ordered Na₀.₅Li₀.₅Cl₀.₇₅Br₀.₂₅ [P4/mmm, tetragonal] / LDA (VWN) (remark: doubtful: it includes the strain energy of another functional's geometry) / mixing energy relative to Li₄Cl₃Br and Na₄Cl₃Br in the Pm3̄m structure 28.37 meV/atom